Calculated properties

formula, case, functional, remark, result
H–Si(100)(2×1) with one Si–H bond per dimer atom, "Cl atom (bonded to Si of the surface) of reacted SOCl2 (split into ClOS (on Si) and Cl (on Si)), adsorbed at a surface density of 0.85 × 10¹⁴ per cm²", HSE06 ΔSCF on r2SCAN+rVV10 geometries, not checked against measurements; other products may be lower, Cl 2p3/2 binding energy shift relative to Cl bonded to S in gas-phase SOCl2 -2.50 eV
bare Pnma-NiSi(010) (shortest cell edge along b), "surface Ni atom (bonded to 4 Si, and to Cl of the adsorbate; 0.2 Å above the adsorbate-free surface's top heavy atom; one of 2 alike) beside intact adsorbed SOCl2, adsorbed at a surface density of 0.89 × 10¹⁴ per cm²", RPBE ΔSCF on r2SCAN+rVV10 geometries, "its lab check passed, but had no case like this; the thin slab distorts; the surface is metastable, as it has a lower form; at best metastable, as a reacted form is lower", Ni 2p3/2 CLS relative to the substrate component -0.79 eV
surface reaction cyclo[CH2CH2CH2CH2CH2](ads) → cyclo[CH2CH2CH2CH2CH](ads) + H(ads) on Mo(321), -, RPBE//rev-vdW-DF2, "the reactant is unbound in this method, so this means little", barrier height from the adsorbed reactant to the transition state 0.58 eV
V_O + N near the interface of a-Al2O3 on a-InGaZnO4, at a depth of 1.4 Å in amorphous Al2O3 from interface 2, DFT-HSE06, one site in one model, "total spin moment in charge state 0 1 μB; nearest-neighbor distance of the N atom, to Al, charge state 0 1.851 Å; Q(N) from IAO analysis, charge state 0 -0.77 e; maximum Hirshfeld spin moment on a single atom (N), charge state 0 0.75 μB"